Simulation summary

* hafnium oxide (Pca2_1), interstitial phosphorus atom (P_i): DD-RSH-CAM transition level above valence band (+5/+3) 3.32 eV, transition level below conduction band (+5/+3) 3.87 eV, transition level above valence band (+3/+1) 4.33 eV, transition level below conduction band (+3/+1) 2.86 eV, transition level above valence band (+1/-1) 4.56 eV, transition level below conduction band (+1/-1) 2.62 eV
* Ga2SiSe (I-42d), F on Se's site, in the growth that favours it most: r2SCAN with HSE06 band edges formation energy with Fermi level in mid gap 2.11 eV
* Ca4NiO6 (R-3c), interstitial O, in equilibrium with the phases into which the crystal would decompose: r2SCAN with HSE06 band edges (remark: further charges may be stable) formation energy with Fermi level in mid gap 1.79 eV
* Cu2S2Se2SiZn(001) (C2), terminated by half a plane of Zn over Se: r²SCAN outer atoms move out from slab middle (Zn) -1.39 Å
* Ba2CaSe4Sr(20-1) (P2/m), terminated by half a plane of SrCa over Se: r2SCAN+rVV10 outer atoms move out from slab middle (Ca) -0.53 Å, outer atoms move out from slab middle (Sr) -0.33 Å
* neodymium nitride(311) (Fm-3m), terminated by half a plane of Nd over N, from the bulk band edges: r²SCAN (remark: 4f levels left out) electron affinity 2.30 eV
* 2H-tungsten diselenide, vacancy-phosphorus pair (V_Se–P_Se): HSE06 binding energy (positive if they attract) (P_Se(0) + v_Se(0) → P_Se–v_Se(0)) 0.14 eV
* Al3GaN4 (Pm), magnesium at the aluminum position (Mg_Al), Wyckoff site 1a, (x, y, z) = (0.5, 0, 0.33), atomic chemical potentials minimizing the defect formation energy: r2SCAN with HSE06 band edges (remark: further charges may be stable) formation energy with Fermi level at valence band top (charge 0) 2.12 eV, formation energy with Fermi level at valence band top (charge -1) 3.00 eV
* aluminum nitride, platinum at the aluminum position (Pt_Al): DD-RSH-CAM transition level above valence band (+3/+2) 0.29 eV, transition level below conduction band (+3/+2) 6.18 eV, transition level above valence band (+2/+1) 1.01 eV, transition level below conduction band (+2/+1) 5.46 eV, transition level above valence band (+1/0) 1.98 eV, transition level below conduction band (+1/0) 4.49 eV
* rutile tin dioxide, vacancy-fluorine pair (V_Sn–F_O): HSE06 (remark: F_O–v_Sn can rearrange into a lower defect; shallow levels aren't counted) lowest stable charge -3 e
* 2H-WS2 (P63/mmc), Cl on S's site next to Nb on W's site: HSE06 net spin moment (charge 0) 0 μB
* Ba3Nb2O2(PO4)4 (P-1), (010) surface, ending in half a plane of BaO2 over O: r²SCAN calculated gap at face 3.51 eV